Calculated properties

formula & space group & case & theory & average outward breathing displacement of the defect's nearest neighbours [Å] & largest host-atom relaxation distance [Å] \\
\hline
Ba2MgGa3Al4 & P-4m2, no. 115 & neutral Al-site vacancy (site 3 of 3), 30-atom cell & r2SCAN & -0.141 & 0.556 \\